| crystal | symmetry | functional | ΔE$_{f}$ [eV per atom] |
|---|---|---|---|
| Ba$_{2}$Zn$_{3}$Ga | #191 | r2SCAN | -0.27 |
| RbKAu2Te2 | Amm2 | r²SCAN+rVV10 | -0.70 |
| TlAlAs$_{2}$O$_{6}$ | #149 | r²SCAN+rVV10 | -1.81 |
| CsMnBr$_{2}$Cl$_{3}$ | #74 | r²SCAN+rVV10 | -1.39 |
| Nb4Co17Be8Si11 | R3m | r2SCAN | -0.47 |
| BaLaZnOsO$_{6}$ | #146 | r2SCAN | -2.35 |
| RbPdCrF$_{6}$ | #62 | r²SCAN+U | -2.56 |
| CsMnF4 | P4/mbm | r²SCAN+U | -2.97 |
| Pb$_{2}$Bi$_{2}$O$_{4}$Te | #139 | HSE06 | -0.92 |
| Ag$_{3}$ScCl$_{6}$ | #148 | r²SCAN+rVV10 | -1.39 |
| Cs$_{2}$SnI$_{2}$Br$_{4}$ | #44 | r²SCAN+rVV10 | -1.32 |
| TiTa$_{2}$Os$_{2}$ | #166 | PBE | -0.45 |